compound; symmetry; method; distance to the next valence band [eV]
C₆H₄N₂O; P2₁/c; r2SCAN+rVV10; 0.00